Simulation summary

When a W atom (bonded to 5 Se at 2.49 to 2.53 Å and 2 W at 3.09 to 3.11 Å; 2.5 Å from the defect's centre; 3.1 Å into the monolayer WSe2 from the other interface) at a Se vacancy (charge 0; 1.6 Å into the monolayer WSe2 from the interface) in a stack of amorphous HfO2 on monolayer WSe2 is calculated with HSE06 on HSE06+D3(BJ) geometries (remark: one small model of the interface), the intrinsic-atomic-orbital (IAO) charge of W (ground state) is 0.28 e.